Computed values

Formula & System & Method & Result \\
\hline
first intermediate in the aqueous cleavage of the Si-C bond of SiF3-CH2NH2 (a cluster model of a low-k film, as made or after a plasma) by F⁻ & 3 further explicit waters, etchant at 1 mol/L, associative path; at this point: adduct & ωB97M-V/SMD//B3LYP-D4 & Si-C WBO (bond to leaving group) 0.71; central Si atomic charge (IAO) 1.92 e; IAO partial charge of the leaving carbon atom -0.60 e; Wiberg bond order of the new Si–O bond 0.70 \\
second transition state in the aqueous cleavage of the Si-C bond of Si(OH)3-CF3 (a cluster model of a low-k film, as made or after a plasma) by water & 3 further explicit waters, in pure water, associative path; at this point: Si-C breaks and 2 H transfers & ωB97M-V/SMD//B3LYP-D4 & Si-C WBO (bond to leaving group) 0.13; central Si atomic charge (IAO) 1.91 e; IAO partial charge of the leaving carbon atom 0.36 e \\
aqueous first transition state of Si-C bond cleavage by H$_{3}$PO$_{4}$ in Si(OH)F$_{2}$-CH$_{3}$, an OSG low-k cluster model & 3 further explicit waters, etchant at 1 mol/L, associative path; at this point: Si-O forms & ωB97M-V/SMD//B3LYP-D4 & Si-C WBO (bond to leaving group) 0.83; central Si atomic charge (IAO) 1.91 e; IAO partial charge of the leaving carbon atom -0.93 e; Wiberg bond index of the forming Si–O bond 0.21 \\